Computed values

ZnInGaO4 (space group R3m), Si on Zn's site, ordered model, charge +2, no free-carrier scattering, 1e20 defects/cm³
functional: HSE06 (partly with r2SCAN force constants) + T-matrix and Boltzmann transport
remark: the same calculation in r2SCAN missed its lab check on dopants that give free carriers; the real, disordered material conducts heat much less well
avg. phonon-defect scattering rate (ΔM only, f = 1.5 THz): 0.15 ns⁻¹